compound  case  functional  quadrupole coupling eQVzz/h of ⁶⁹Ga [MHz]  net spin on the atom (in its Voronoi cell) [electrons]
gallium(III) nitride  N-site As paired with Ga-site Mn (As_N–Mn_Ga), charge -1, spin 5/2, about C3v symmetry, nucleus: Ga with 4 N at 1.90 to 1.96 Å, 3.23 Å from the atom with the most spin, mean of 6 alike  PBEsol on HSE06 geometries  -14.5  0.014